MS2 run on rhombohedral BaYTe2 in R-3m, rhombohedral finished: electronic DOS in a window of about ±0.2 eV centered on the Fermi energy = 0.450 states/eV per atom, average Fermi velocity = 5.834 10⁵ m/s
DFT-HSE06 run on cubic CaYAgZn in F-43m, cubic finished: electronic DOS in a window of about ±0.2 eV centered on the Fermi energy = 0.582 states/eV per atom
r²SCAN+D3(BJ) run on VPtSSe3 in Pm finished: electronic DOS in a window of about ±0.2 eV centered on the Fermi energy = 0.074 states/eV per atom, spin polarization P close to the Fermi level = 40.06 %, largest local magnetic moment (spin contribution) = 1.200 Bohr magnetons
DFT-HSE06 run on PdFeOTe in P4/nmm, -1.5% uniaxial strain along [110], other dimensions held (remark: doubtful: it relaxed to a cell whose proportions differ from the given one's by over 8%) finished: electronic DOS in a window of about ±0.2 eV centered on the Fermi energy = 0.278 states/eV per atom, spin polarization P close to the Fermi level = -2.50 %, largest local magnetic moment (spin contribution) = 3.789 Bohr magnetons, strain energy Es = 3.017 meV atom⁻¹, uniaxial stress (+ tensile, − compressive) = -3.851 GPa
DFT-r2SCAN run on tetragonal HfZr2Ru3 in P4/mmm, tetragonal, -4.5% uniaxial deformation along [001] finished: electronic DOS in a window of about ±0.2 eV centered on the Fermi energy = 0.284 states/eV per atom, strain energy Es = 39.46 meV atom⁻¹, uniaxial stress (+ tensile, − compressive) = -16.34 GPa
MGGAC run on ZrTiSi2 in P21/m finished: electronic DOS in a window of about ±0.2 eV centered on the Fermi energy = 0.267 states/eV per atom
optB88-vdW run on orthorhombic Ni5Al3 in Cmmm, orthorhombic, (010) in-plane biaxial strain of +2% finished: electronic DOS in a window of about ±0.2 eV centered on the Fermi energy = 0.482 states/eV per atom, strain energy Es = 5.938 meV atom⁻¹, average of the two in-plane principal stresses (tension taken as positive) = 3.840 GPa
DFT-PBEsol run on cubic CaMgLa2 in Fm-3m, cubic finished: electronic DOS in a window of about ±0.2 eV centered on the Fermi energy = 0.936 states/eV per atom, average Fermi velocity = 3.641 10⁵ m/s, arithmetic mean of the Voigt and Reuss shear moduli = 16.59 GPa, Hill-averaged Young's modulus = 41.97 GPa, C11 = 37.09 GPa, C12 = 26.14 GPa
DFT-PBEsol run on orthorhombic CaLaAuNi in Amm2, orthorhombic finished: electronic DOS in a window of about ±0.2 eV centered on the Fermi energy = 0.705 states/eV per atom, average Fermi velocity = 3.911 10⁵ m/s
BEEF-vdW run on tetragonal TaZrCrRu in P4mm, tetragonal finished: electronic DOS in a window of about ±0.2 eV centered on the Fermi energy = 0.674 states/eV per atom, average Fermi velocity = 4.029 10⁵ m/s, spin polarization P close to the Fermi level = -28.15 %, largest local magnetic moment (spin contribution) = 0.753 Bohr magnetons
DFT-PBEsol run on tetragonal MnFe2Co3 in P4/mmm, tetragonal finished: electronic DOS in a window of about ±0.2 eV centered on the Fermi energy = 0.537 states/eV per atom, spin polarization P close to the Fermi level = 19.16 %, arithmetic mean of the Voigt and Reuss shear moduli = 117.5 GPa, Hill-averaged Young's modulus = 297.6 GPa, C11 = 327.2 GPa, C12 = 158.5 GPa
DFT-r2SCAN run on WO2 in Fm-3m, -0.5% biaxial strain in the (001) plane finished: electronic DOS in a window of about ±0.2 eV centered on the Fermi energy = 1.500 states/eV per atom, average Fermi velocity = 1.887 10⁵ m/s, ħω_p (directional average) = 4.348 eV, ωp (basal plane) = 4.294 eV, intraband plasma frequency ωp (E ∥ c) = 4.454 eV, bulk resistivity × MFP, directional mean = 5.679 10⁻¹⁶ Ω m²
DFT-PBEsol run on Ta2Mn3Si in R-3m finished: electronic DOS in a window of about ±0.2 eV centered on the Fermi energy = 0.958 states/eV per atom, spin polarization P close to the Fermi level = 51.40 %, arithmetic mean of the Voigt and Reuss shear moduli = 121.7 GPa, Hill-averaged Young's modulus = 314.6 GPa, C11 = 407.3 GPa, C12 = 192.3 GPa
GW (G0W0 from PBEsol) run on Ti2Rh in I4/mmm (remark: doubtful: the average over energy may be far from the value at the Fermi level itself, and can even change the other way) finished: electronic DOS in a window of about ±0.2 eV centered on the Fermi energy = 0.401 states/eV per atom
r²SCAN+SOC run on orthorhombic ZrMo2C in Cmmm, orthorhombic, same cell size and shape as ZrTa2C finished: electronic DOS in a window of about ±0.2 eV centered on the Fermi energy = 0.862 states/eV per atom, average Fermi velocity = 3.048 10⁵ m/s
DFT-PBEsol run on tetragonal IrCuMg4 in P4/mmm, tetragonal, same cell size and shape as IrCuIn4 finished: electronic DOS in a window of about ±0.2 eV centered on the Fermi energy = 0.344 states/eV per atom, ħω_p (directional average) = 5.321 eV, ωp (basal plane) = 5.354 eV, intraband plasma frequency ωp (E ∥ c) = 5.253 eV, bulk resistivity × MFP, directional mean = 14.59 10⁻¹⁶ Ω m², ρλ perpendicular to the c-axis = 14.56 10⁻¹⁶ Ω m²